First-principles data

Crystal & Symmetry & System & Functional & Result \\
\hline
CrNi3Mo4B4 & Aem2 & - & PET-OMat-S (machine-learned potential) & volume per atom 11 A^3/atom \\
Al$_4$GaInAs$_6$ & P3m1 & P at the As position (site 1 of 6), 1/24 substitution & DFT-r2SCAN & cell parameter a 4.045 Å; unit-cell parameter c 20.01 Å; ⟨d⟩ from the doped site to its 4 NNs 2.413 Å; relative change in volume per atom -0.457 % \\